Simulation summary

According to DFT (r2SCAN), a Sr-for-Hf substitution in monoclinic HfO<sub>2</sub> [P2<sub>1</sub>/c, monoclinic] (remark: this charge state isn't settled) has a Bader charge of the Sr atom in charge state +2 of 1.63 e.